First-principles data

formula; space group; case; functional; remark; result
tetragonal NbNiSi; P4/nmm; (100) slab, 5.3-Å-thick slab; DFT-HSE06; -; density of states within about 0.2 eV of the Fermi energy 0.491 states/eV per atom
tetragonal VSn; I4/mmm; -; HSE12s; -; "density of states within about 0.2 eV of the Fermi energy 0.382 states/eV per atom; mean carrier speed at the Fermi energy 5.991 10⁵ m/s"
Ca₂Ag; -; (101̄0)-oriented film, thickness of about 7 Å, with substitution of the outermost Ca by La; optB86b-vdW; -; density of states within about 0.2 eV of the Fermi energy 1.331 states/eV per atom
monoclinic NbAsSe₅; P2₁/m; atomically thin sheet, number of layers: 2; DFT-r2SCAN; doubtful; density of states within about 0.2 eV of the Fermi energy 0.327 states/eV per atom
tetragonal Pt₄Cu; I4/m; (100) slab, 9.1-Å-thick slab; DFT-r2SCAN; -; density of states within about 0.2 eV of the Fermi energy 1.388 states/eV per atom
orthorhombic SiSn; Fmmm; -; r2SCAN+SOC; -; density of states within about 0.2 eV of the Fermi energy 0.055 states/eV per atom
trigonal La₃Bi₂Te; P3̄m1; -; DFT-PBEsol; -; "density of states within about 0.2 eV of the Fermi energy 0.408 states/eV per atom; Voigt–Reuss–Hill shear modulus 29.14 GPa; aggregate Young's modulus Y (VRH) 74.41 GPa; elastic stiffness coefficient c11 93.95 GPa; elastic stiffness coefficient c12 28.75 GPa; elastic stiffness coefficient c13 44.88 GPa"
tetragonal SrMnSb₂; P4/nmm; (101) slab, 4.1-Å-thick slab; DFT-HSE06; not the ground state; "density of states within about 0.2 eV of the Fermi energy 0.337 states/eV per atom; spin polarization P close to the Fermi level -67.40 %; largest local spin magnetic moment μ_spin 4.414 Bohr magnetons"
Cu2P; Fm-3m; (111) surface, 6.2 Å film; r2SCAN+D3(BJ); -; density of states within about 0.2 eV of the Fermi energy 0.787 states/eV per atom
NiCu3; Pmmn; (001) surface, 4.3 Å film; r2SCAN+rVV10; -; density of states within about 0.2 eV of the Fermi energy 0.542 states/eV per atom
PdIn4; P4/nbm; (001) surface, 11.6 Å film; DFT-r2SCAN; -; density of states within about 0.2 eV of the Fermi energy 0.350 states/eV per atom
UB2C; Pmma; (001) surface, 12.2 Å film; rVV10+SOC; -; density of states within about 0.2 eV of the Fermi energy 1.449 states/eV per atom
Ni6SnSe2; I4mm; -; DFT-HSE06; -; density of states within about 0.2 eV of the Fermi energy 0.396 states/eV per atom
Pd2AuSn4; R-3m; (10-11) surface, 3.7 Å film; DFT-HSE06; -; density of states within about 0.2 eV of the Fermi energy 0.540 states/eV per atom
TiPd2Sn; -; (100) film, about 8 Å thick ({110} on the underlying tetragonal axes), with Ni for the outermost Pd; DFT-HSE06; -; "density of states within about 0.2 eV of the Fermi energy 0.370 states/eV per atom; spin polarization P close to the Fermi level 27.55 %; largest local spin magnetic moment μ_spin 1.458 Bohr magnetons"
tetragonal PdCo₂Ge₂; P4/mbm; (100) slab, 6.8-Å-thick slab; DFT-r2SCAN; -; "density of states within about 0.2 eV of the Fermi energy 0.662 states/eV per atom; spin polarization P close to the Fermi level -31.32 %; largest local spin magnetic moment μ_spin 1.764 Bohr magnetons"